Simulation summary

Within binary-encounter-Bethe (BEB) theory on Hartree-Fock orbitals with an ωB97M-V threshold, gaseous GaMe(OSiMe3) (name: methyl(trimethylsiloxo)gallium) (remark: not checked against measurements) is found to have a total electron-impact ionization cross section at 8 eV of 0.0636 Å², a total electron-impact ionization cross section at 10 eV of 0.347 Å², a total electron-impact ionization cross section at 12 eV of 0.792 Å², a total electron-impact ionization cross section at 15 eV of 2.20 Å², a total electron-impact ionization cross section at 20 eV of 6.62 Å² and a total electron-impact ionization cross section at 30 eV of 12.7 Å². Within binary-encounter-Bethe (BEB) theory on Hartree-Fock orbitals with an ωB97M-V threshold, gaseous SiMe2(NEt2) (name: (diethylamido)dimethylsilicon) (remark: not checked against measurements) is found to have a total electron-impact ionization cross section at 8 eV of 0.416 Å², a total electron-impact ionization cross section at 10 eV of 0.872 Å², a total electron-impact ionization cross section at 12 eV of 1.45 Å², a total electron-impact ionization cross section at 15 eV of 3.09 Å², a total electron-impact ionization cross section at 20 eV of 7.94 Å² and a total electron-impact ionization cross section at 30 eV of 15.1 Å². gaseous RhCp(CO)(py) (name: carbonyl(cyclopentadienyl)(pyridine)rhodium) was studied in binary-encounter-Bethe (BEB) theory on Hartree-Fock orbitals with an ωB97M-V threshold (remark: not checked against measurements; Hartree-Fock's electronic state may differ from DFT's), where its total electron-impact ionization cross section at 8 eV equals 0.600 Å², its total electron-impact ionization cross section at 10 eV equals 1.49 Å², its total electron-impact ionization cross section at 12 eV equals 3.14 Å², its total electron-impact ionization cross section at 15 eV equals 6.00 Å², its total electron-impact ionization cross section at 20 eV equals 11.8 Å² and its total electron-impact ionization cross section at 30 eV equals 21.1 Å². gaseous Mo(NtBu)(NH2) (name: amido(tert-butylimido)molybdenum) was studied in binary-encounter-Bethe (BEB) theory on Hartree-Fock orbitals with an ωB97M-V threshold (remark: not checked against measurements; Hartree-Fock's electronic state may differ from DFT's), where its total electron-impact ionization cross section at 8 eV equals 0.122 Å², its total electron-impact ionization cross section at 10 eV equals 0.624 Å², its total electron-impact ionization cross section at 12 eV equals 1.44 Å², its total electron-impact ionization cross section at 15 eV equals 3.34 Å², its total electron-impact ionization cross section at 20 eV equals 7.65 Å² and its total electron-impact ionization cross section at 30 eV equals 13.8 Å². Within binary-encounter-Bethe (BEB) theory on Hartree-Fock orbitals with an ωB97M-V threshold, gaseous GaH2(PH3) (name: dihydrido(phosphine)gallium) (remark: not checked against measurements) is found to have a total electron-impact ionization cross section at 8 eV of 0.348 Å², a total electron-impact ionization cross section at 10 eV of 0.838 Å², a total electron-impact ionization cross section at 12 eV of 1.42 Å², a total electron-impact ionization cross section at 15 eV of 2.58 Å², a total electron-impact ionization cross section at 20 eV of 4.65 Å² and a total electron-impact ionization cross section at 30 eV of 7.22 Å². Within binary-encounter-Bethe (BEB) theory on Hartree-Fock orbitals with an ωB97M-V threshold, gaseous B(OiPr)2 (name: diisopropoxoboron) (remark: not checked against measurements) is found to have a total electron-impact ionization cross section at 8 eV of 0.0780 Å², a total electron-impact ionization cross section at 10 eV of 0.341 Å², a total electron-impact ionization cross section at 12 eV of 0.580 Å², a total electron-impact ionization cross section at 15 eV of 1.68 Å², a total electron-impact ionization cross section at 20 eV of 5.67 Å² and a total electron-impact ionization cross section at 30 eV of 12.2 Å². gaseous SrH2 (name: strontium dihydride) was studied in binary-encounter-Bethe (BEB) theory on Hartree-Fock orbitals with an ωB97M-V threshold (remark: not checked against measurements), where its total electron-impact ionization cross section at 8 eV equals 0.0919 Å², its total electron-impact ionization cross section at 10 eV equals 1.30 Å², its total electron-impact ionization cross section at 12 eV equals 2.66 Å², its total electron-impact ionization cross section at 15 eV equals 4.20 Å², its total electron-impact ionization cross section at 20 eV equals 5.71 Å² and its total electron-impact ionization cross section at 30 eV equals 6.78 Å². Within binary-encounter-Bethe (BEB) theory on Hartree-Fock orbitals with an ωB97M-V threshold, gaseous Hf(OEt)3 (name: triethoxohafnium) (remark: not checked against measurements; Hartree-Fock's electronic state may differ from DFT's) is found to have a total electron-impact ionization cross section at 8 eV of 0.518 Å², a total electron-impact ionization cross section at 10 eV of 0.995 Å², a total electron-impact ionization cross section at 12 eV of 1.48 Å², a total electron-impact ionization cross section at 15 eV of 3.42 Å², a total electron-impact ionization cross section at 20 eV of 8.34 Å² and a total electron-impact ionization cross section at 30 eV of 16.1 Å². Within binary-encounter-Bethe (BEB) theory on Hartree-Fock orbitals with an ωB97M-V threshold, gaseous NbBr (name: niobium monobromide) (remark: not checked against measurements; Hartree-Fock's electronic state may differ from DFT's) is found to have a total electron-impact ionization cross section at 8 eV of 0.160 Å², a total electron-impact ionization cross section at 10 eV of 0.706 Å², a total electron-impact ionization cross section at 12 eV of 1.76 Å², a total electron-impact ionization cross section at 15 eV of 3.81 Å², a total electron-impact ionization cross section at 20 eV of 6.30 Å² and a total electron-impact ionization cross section at 30 eV of 8.82 Å². Within binary-encounter-Bethe (BEB) theory on Hartree-Fock orbitals with an ωB97M-V threshold, gaseous Cu(nacnac)(NH3) (name: ammine(N,N'-dimethyl-2,4-pentanediiminato)copper) (remark: not checked against measurements; Hartree-Fock's electronic state may differ from DFT's) is found to have a total electron-impact ionization cross section at 8 eV of 0.726 Å², a total electron-impact ionization cross section at 10 eV of 1.53 Å², a total electron-impact ionization cross section at 12 eV of 2.50 Å², a total electron-impact ionization cross section at 15 eV of 4.53 Å², a total electron-impact ionization cross section at 20 eV of 9.65 Å² and a total electron-impact ionization cross section at 30 eV of 17.8 Å². Within binary-encounter-Bethe (BEB) theory on Hartree-Fock orbitals with an ωB97M-V threshold, gaseous Cr(PF3) (name: (trifluorophosphine)chromium) (remark: not checked against measurements; Hartree-Fock's electronic state may differ from DFT's) is found to have a total electron-impact ionization cross section at 8 eV of 0.766 Å², a total electron-impact ionization cross section at 10 eV of 1.42 Å², a total electron-impact ionization cross section at 12 eV of 2.11 Å², a total electron-impact ionization cross section at 15 eV of 2.97 Å², a total electron-impact ionization cross section at 20 eV of 4.12 Å² and a total electron-impact ionization cross section at 30 eV of 6.25 Å². gaseous Si(SiMe3)F2 (name: difluoro(trimethylsilyl)silicon) was studied in binary-encounter-Bethe (BEB) theory on Hartree-Fock orbitals with an ωB97M-V threshold (remark: not checked against measurements), where its total electron-impact ionization cross section at 8 eV equals 0.0677 Å², its total electron-impact ionization cross section at 10 eV equals 0.385 Å², its total electron-impact ionization cross section at 12 eV equals 0.696 Å², its total electron-impact ionization cross section at 15 eV equals 1.77 Å², its total electron-impact ionization cross section at 20 eV equals 4.97 Å² and its total electron-impact ionization cross section at 30 eV equals 10.2 Å².